otherwise H-terminated Si(110), band of the symmetric As-H stretch of AsH2 bonded to Si (mixed with the Si-H stretch of SiH bonded to three Si; one mode per cell) at the reacting site after the step AsH3(g) → AsH2* + H* (at two bonded surface atoms (bare Si and bare Si)), 1.3 nm² per periodic cell by DFT-PBEsol (remark: the product may have lower forms) => harmonic vibrational wavenumber ν̃ 2091 cm-1
gaseous PS2, name: phosphorus disulfide by ωB97X-D3(BJ) => harmonic frequency ω_1 (of 3 modes, lowest first) 237 cm-1, harmonic frequency ω_2 (of 3 modes, lowest first) 612 cm-1, harmonic frequency ω_3 (of 3 modes, lowest first) 812 cm-1
α-cristobalite SiO₂(101) surface with 4.9 single silanol groups per nm², band of the antisymmetric C-H stretch of CH2 bonded to two C (mixed with the antisymmetric C-H stretch of CH3 bonded to C; one mode per cell) at the reacting site after the step O-H* + Si(nPr)(OMe)3 → O-Si(nPr)(OMe)2* + MeOH, 1.6 nm² per periodic cell by DFT-PBEsol (remark: such values missed their lab check in r2SCAN+rVV10; the product may have lower forms) => harmonic vibrational wavenumber ν̃ 2987 cm-1
hydroxylated m-HfO₂(001) surface at a bridging OH coverage of 7.6 nm⁻², band of the O-H stretch of hydrogen-bonded OH bonded to two Hf (the lower in wavenumber of 2 such; one mode per cell) at the reacting site after the step O-H* + SiMe3(NMe2) → O-SiMe3* + HNMe2, 1.1 nm² per periodic cell by DFT-PBEsol (remark: such values missed their lab check in r2SCAN+rVV10; the product may have lower forms) => harmonic vibrational wavenumber ν̃ 2922 cm-1